| crystal | symmetry | system | theory | remark | result |
|---|---|---|---|---|---|
| CaRhO6Br | P312 | - | PBEsol | - | elastic tensor component C13 57.30 GPa; elastic tensor component C33 116.2 GPa; elastic tensor component C44 46.56 GPa; isotropic Poisson ratio (VRH) 0.279; aggregate compressional wave velocity VP 6.136 km/s; polycrystalline transverse sound velocity 3.399 km/s |
| Mn2N | P42/mnm | - | PBEsol+DMFT | - | max. long-lived d moment (PM state) 3.153 Bohr magnetons; largest instantaneous d-shell moment m_inst 3.457 Bohr magnetons |
| AuTaF6 | R-3 | - | PBEsol | doubtful: it relaxed to a cell whose proportions differ from the given one's by over 8% | orientationally averaged effective hole mass (harmonic average) 2.361 mₑ |
| ZnSnAsP | I212121 | +3.6% uniaxial strain along [100] | GW (G₀W₀@r²SCAN) | - | calculated smallest direct gap 0.978 eV |
| RbAu2PSe4 | I222 | +0.75% biaxial strain in the (001) plane | HSE06 | - | largest Se–ligand distance in the first coordination shell 2.440 Å; out-of-plane strain normal to (001) -0.554 % |
| Pu2Rh2In | P4/mbm | - | HISS | - | magnetic moment 2.1 μ_B/atom |
| Nb7Pt | I4/mmm | - | MACE-MPA-0 (machine-learned potential) | - | compression modulus 216 GPa |
| Sc2Co3Al | P63/mmc | - | PBEsol | - | compression modulus 150 GPa |